First-principles data

crystal  theory  shortest bond from adsorbate C to surface Rh [Å]  shortest bond from adsorbate O to surface Rh [Å]  longest C-C bond length within the adsorbate [Å]  longest C-O bond length within the adsorbate [Å]
CH2C(OH)CHCO adsorbed on the Rh (111) facet  rev-vdW-DF2  2.03  2.10  1.46  1.40